Simulation summary

r2SCAN predicts that TaNbCo6Al4 (I4/mmm) (-2.25% biaxial strain in the (001) plane) has a lattice constant a of 3.849 Å, a lattice constant c of 19.12 Å, a density of 8.622 g/cm³, a mean distance to the nearest neighbour of 2.459 Å, a shortest distance from Ta to its first shell of neighbours of 2.661 Å and a longest distance from Ta to its first shell of neighbours of 2.721 Å.

r2SCAN gives HfPtSi (F-43m) (at 7.5 GPa) a lattice constant a of 5.984 Å, a density of 12.45 g/cm³, a mean distance to the nearest neighbour of 2.591 Å, a shortest distance from Hf to its first shell of neighbours of 2.591 Å, a longest distance from Hf to its first shell of neighbours of 2.591 Å and a change in volume of -3.812 %.